Simulation summary

crystal	space group	case	functional	result
SnCd$_{4}$Se$_{4}$Te	R3m, rhombohedral	(0001) in-plane biaxial strain of +2.4%, no out-of-plane cell relaxation	r2SCAN	mean nearest-neighbour distance 2.926 Å; smallest first-neighbour distance of selenium 2.866 Å; longest center-to-vertex distance in the Se coordination polyhedron 3.021 Å
ScPdCu3Ni	R3m	+1.5% biaxial strain in the (0001) plane, other dimensions held	r2SCAN	mean nearest-neighbour distance 2.565 Å; smallest first-neighbour distance of scandium 2.829 Å; longest center-to-vertex distance in the Sc coordination polyhedron 2.986 Å
SnTi$_{2}$Te$_{3}$Se$_{3}$	P3m1, trigonal	at the lattice parameters of SnPd$_{2}$Te$_{3}$Se$_{3}$	rev-vdW-DF2	mean nearest-neighbour distance 2.696 Å; mean bond length between the Ti site and its 6 nearest neighbours 2.688 Å
MgSn$_{3}$O$_{4}$	I4mm, tetragonal	+1.2% [110]/[001] shear strain	r2SCAN+D3(BJ)	mean nearest-neighbour distance 2.120 Å; smallest first-neighbour distance of tin 2.180 Å; longest center-to-vertex distance in the Sn coordination polyhedron 2.274 Å
MnSn$_{2}$O$_{2}$Cl$_{2}$	C2/m, monoclinic	120° spiral magnetic order	rev-vdW-DF2	mean nearest-neighbour distance 2.255 Å
Mo$_{3}$B$_{4}$	Immm, orthorhombic	at the lattice parameters of Cr$_{3}$B$_{4}$	r2SCAN	mean nearest-neighbour distance 1.898 Å; average first-shell bond length around the Mo site 2.206 Å
hcp Mg	P63/mmc	+3% biaxial strain in the (0001) plane, other dimensions held	r2SCAN	mean nearest-neighbour distance 3.191 Å; smallest first-neighbour distance of magnesium 3.191 Å; longest center-to-vertex distance in the Mg coordination polyhedron 3.266 Å
MnIr$_{4}$CuCd$_{2}$	P4/mmm, tetragonal	-	r2SCAN	mean nearest-neighbour distance 2.772 Å; cell length a 3.923 Å; lattice parameter c 15.77 Å; mean bond length between the Cd site and its 8 nearest neighbours 2.776 Å